{"formula": "Ga7P3As4", "sg": "R3", "case": "tellurium incorporated on the arsenic sublattice (Te_As) (site 2 of 2), substituted fraction x = 1/8", "xc": "r2SCAN", "cell length a [Å]": 10.53, "length of lattice vector c [Å]": 9.737, "mean dopant-site bond length (CN = 4) [Å]": 2.689, "atomic volume change ΔΩ/Ω0 [%]": 3.026}
{"formula": "WPt5", "sg": "R32", "xc": "LDA", "calculated E_gap [eV]": 0.00}
{"formula": "(100) Ga5As4Sb surface", "sg": "I-4", "case": "9.1-Å-thick slab", "xc": "PBEsol", "calculated E_gap [eV]": 0.70}
{"formula": "Ni2ZnSnPb3", "sg": "Cm", "xc": "PBEsol", "mean density of states in a window of roughly ±0.4 eV centred on EF [states/eV per atom]": 0.433, "mixing enthalpy with respect to R-3m Ni2ZnSn4 and R-3m Ni2ZnPb4 [meV per atom]": 0.902}